Calculated properties

compound & symmetry & method & result \\
\hline
CsSnICl2 & P2_1/m, no. 11 & r2SCAN+rVV10 & normalized first moment of the occupied I 5p projected density of states about the VBM -1.33 eV; Cl 3p electron count per atom (filled states) 5.5; normalized first moment of the occupied Cl 3p projected density of states about the VBM -2.56 eV \\
Cs2Sn3Sb2S10 & P2_1/c, no. 14 & r2SCAN+rVV10 & normalized first moment of the occupied Sb 5s projected density of states about the VBM -7.84 eV; Sb 5p electron count per atom (filled states) 2.4; S 3p electron count per atom (filled states) 4.7; normalized first moment of the occupied S 3p projected density of states about the VBM -1.84 eV \\
KGe2VCl8 & P-1 & r2SCAN+U+rVV10 & normalized first moment of the occupied V 3d projected density of states about the VBM -2.18 eV; Cl 3p electron count per atom (filled states) 5.4; normalized first moment of the occupied Cl 3p projected density of states about the VBM -2.75 eV \\
HgGaCl3 & P2_1, no. 4 & r2SCAN+rVV10 & normalized first moment of the occupied Cl 3p projected density of states about the VBM -2.05 eV \\
Ag2Cr3TaS8 & P2/m, no. 10 & DFT (r2SCAN) & normalized first moment of the occupied S 3p projected density of states about the VBM -3.22 eV \\
RbBaNbS4 & P2_1/m, no. 11 & r2SCAN+rVV10 & normalized first moment of the occupied S 3p projected density of states about the VBM -1.45 eV \\
CuGa2AsSe2 & Cmc21 & DFT (r2SCAN) & normalized first moment of the occupied As 4s projected density of states about the VBM -10.96 eV; As 4p electron count per atom (filled states) 3.9; normalized first moment of the occupied As 4p projected density of states about the VBM -2.97 eV; Se 4p electron count per atom (filled states) 4.5; normalized first moment of the occupied Se 4p projected density of states about the VBM -4.32 eV \\
CsIn2Br4 & C2 & r2SCAN+rVV10 & normalized first moment of the occupied Br 4p projected density of states about the VBM -2.63 eV \\
Ba2SiTe5 & Pnma, no. 62 & r2SCAN+rVV10 & normalized first moment of the occupied Te 5p projected density of states about the VBM -3.06 eV \\
Rb3Ce2BiSe6 & C2/m, no. 12 & r2SCAN+rVV10 & normalized first moment of the occupied Bi 6s projected density of states about the VBM -11.12 eV; Bi 6p electron count per atom (filled states) 2.2; Se 4p electron count per atom (filled states) 4.8; normalized first moment of the occupied Se 4p projected density of states about the VBM -2.63 eV \\
Tl2CuHgBr6 & C2/m, no. 12 & r2SCAN+U+rVV10 & normalized first moment of the occupied Hg 5d projected density of states about the VBM -6.30 eV; Br 4p electron count per atom (filled states) 5.4; normalized first moment of the occupied Br 4p projected density of states about the VBM -1.91 eV \\
PTeS3 & P2_1/c, no. 14 & r2SCAN+rVV10 & normalized first moment of the occupied S 3p projected density of states about the VBM -3.39 eV \\
Tl2CuHgCl5 & Cmc2_1, no. 36 & r2SCAN+rVV10 & normalized first moment of the occupied Hg 5d projected density of states about the VBM -7.24 eV; Cl 3p electron count per atom (filled states) 5.5; normalized first moment of the occupied Cl 3p projected density of states about the VBM -3.91 eV \\
BaMgSnS4 & Fdd2, no. 43 & r2SCAN+rVV10 & normalized first moment of the occupied S 3p projected density of states about the VBM -1.39 eV \\
CsYMnSe3 & Cmcm, no. 63 & r2SCAN+rVV10 & normalized first moment of the occupied Se 4p projected density of states about the VBM -1.94 eV \\
TlPt2S3 & P-3m1, no. 164 & DFT (r2SCAN) & normalized first moment of the occupied S 3p projected density of states about the VBM -3.60 eV \\
K2LiLuSb2 & Ibam, no. 72 & r2SCAN+rVV10 & normalized first moment of the occupied Sb 5s projected density of states about the VBM -8.22 eV; Sb 5p electron count per atom (filled states) 4.4; normalized first moment of the occupied Sb 5p projected density of states about the VBM -1.27 eV \\
Rb3K3PuI8 & R-3m, no. 166 & r2SCAN+U & normalized first moment of the occupied Pu 5f projected density of states about the VBM -0.33 eV; I 5p electron count per atom (filled states) 5.6; normalized first moment of the occupied I 5p projected density of states about the VBM -4.08 eV \\
TlMnInCl4 & P2_1/m, no. 11 & r2SCAN+U+rVV10 & normalized first moment of the occupied In 5s projected density of states about the VBM -1.79 eV; In 5p electron count per atom (filled states) 0.7; Cl 3p electron count per atom (filled states) 5.5; normalized first moment of the occupied Cl 3p projected density of states about the VBM -2.53 eV \\
CsTlZn2Cl8 & R-3 & r2SCAN+rVV10 & normalized first moment of the occupied Zn 3d projected density of states about the VBM -5.34 eV; Cl 3p electron count per atom (filled states) 5.6; normalized first moment of the occupied Cl 3p projected density of states about the VBM -1.82 eV \\
Rb3Pb2Br2Cl5 & I4/mmm, no. 139 & r2SCAN+rVV10 & normalized first moment of the occupied Br 4p projected density of states about the VBM -1.80 eV; Cl 3p electron count per atom (filled states) 5.6; normalized first moment of the occupied Cl 3p projected density of states about the VBM -2.94 eV \\
SrLaAgTe3 & Pnma, no. 62 & r2SCAN+rVV10 & normalized first moment of the occupied Te 5s projected density of states about the VBM -10.45 eV; Te 5p electron count per atom (filled states) 4.9; normalized first moment of the occupied Te 5p projected density of states about the VBM -1.93 eV \\
PbFe2Cl8 & C2/m, no. 12 & r2SCAN+U+rVV10 & normalized first moment of the occupied Cl 3p projected density of states about the VBM -1.57 eV \\
Na2MnGeBr6 & R3, no. 146 & r2SCAN+U+rVV10 & normalized first moment of the occupied Br 4p projected density of states about the VBM -2.09 eV \\
Rb2SbBr5 & I4mm, no. 107 & r2SCAN+rVV10 & normalized first moment of the occupied Br 4p projected density of states about the VBM -1.70 eV \\
FrLaMnSe3 & Cmcm & r2SCAN+rVV10 & normalized first moment of the occupied Se 4p projected density of states about the VBM -1.72 eV \\
ordered RbYSe0.5S1.5 & P3m1, no. 156 & r2SCAN+rVV10 & normalized first moment of the occupied S 3p projected density of states about the VBM -1.76 eV \\
Tl5Te2Cl & I4/mcm, no. 140 & r2SCAN+rVV10 & normalized first moment of the occupied Te 5p projected density of states about the VBM -2.25 eV; Cl 3p electron count per atom (filled states) 5.5; normalized first moment of the occupied Cl 3p projected density of states about the VBM -3.34 eV \\
AgCrZrS4 & P2/m & DFT (r2SCAN) & normalized first moment of the occupied S 3p projected density of states about the VBM -3.07 eV \\
KInTe2 & I4/mcm, no. 140 & r2SCAN+rVV10 & normalized first moment of the occupied Te 5s projected density of states about the VBM -10.24 eV; Te 5p electron count per atom (filled states) 4.6; normalized first moment of the occupied Te 5p projected density of states about the VBM -1.56 eV \\
CaAu2GeS4 & I222 & r2SCAN+rVV10 & normalized first moment of the occupied S 3p projected density of states about the VBM -3.41 eV \\
MgCr2SnSe6 & R3, no. 146 & DFT (r2SCAN) & normalized first moment of the occupied Se 4p projected density of states about the VBM -2.43 eV \\